DFT results

Within r2SCAN, Zr2InTe4 (P2/m, no. 10) is found to have a magnetic moment of 0.00 μB per atom.

Within r²SCAN+U, triclinic copper tungstate (P-1, no. 2) is found to have a magnetic moment of 0.00 μB per atom.

Within r2SCAN, eta-carbide-type Rh2Zr4O is found to have a magnetic moment of 0.00 μB per atom.

Within r2SCAN, AgAlSnS4 (P4122) is found to have a magnetic moment of 0.00 μB per atom.

AgIn31S32 (Cm) was studied in r2SCAN, where its magnetic moment equals 0.00 μB per atom.

α-MgCl2 (R-3m) was studied in r²SCAN+rVV10, where its magnetic moment equals 0.00 μB per atom.

Within HSE06, MnZnF6 (Fm-3m, no. 225) is found to have a magnetic moment of 0.00 μB per atom. Measurements on MnZnF6 (phase not stated) find a saturation moment per atom of 0.359 μB (4.2 K).

Within r²SCAN+rVV10, BiZr3Te (P21/m, no. 11) is found to have a magnetic moment of 0.00 μB per atom.

Within HSE06+D3, chalcopyrite ZnSiSb2 is found to have a magnetic moment of 0.00 μB per atom.

RhMnNd2O6 (P21/c, no. 14) was studied in r2SCAN (remark: 4f moments left out), where its magnetic moment equals 0.00 μB per atom.

InPt (C2/m, no. 12) was studied in r2SCAN, where its magnetic moment equals 0.00 μB per atom.

Within HSE06, ScZn2SbO6 (R3, no. 146) is found to have a magnetic moment of 0.00 μB per atom.

Within r2SCAN, Mg3Ir3Si8 (F-43m) is found to have a magnetic moment of 0.00 μB per atom.

Within r²SCAN+rVV10, SnAgEr (P63mc, no. 186) (remark: 4f moments left out) is found to have a magnetic moment of 0.00 μB per atom.

Within r2SCAN, Sc3TaN4 (Cmmm) is found to have a magnetic moment of 0.00 μB per atom.

Within r2SCAN, RuNi3Ge4 (Pm, no. 6) is found to have a magnetic moment of 0.00 μB per atom.